Calculations on PbCuPt2O6 in Cmmm with DFT-PBEsol (remark: doubtful: the average over energy may be far from the value at the Fermi level itself, and can even change the other way) yield a density of states within about 0.2 eV of the Fermi level of 0.511 states/eV per atom.
With DFT-r2SCAN, we obtain for AgNiS2 in P63/mmc a density of states within about 0.2 eV of the Fermi level of 0.654 states/eV per atom.
Calculations on FeIr₄Zn₂Sn in P4/mmm with DFT-HSE06 yield a density of states within about 0.2 eV of the Fermi level of 0.150 states/eV per atom, a spin polarisation near the Fermi level of 6.52 % and a largest spin moment on one atom of 3.711 μB.
Calculations on Y₅LiIn₄ in P4/mmm with AM05 yield a density of states within about 0.2 eV of the Fermi level of 0.743 states/eV per atom.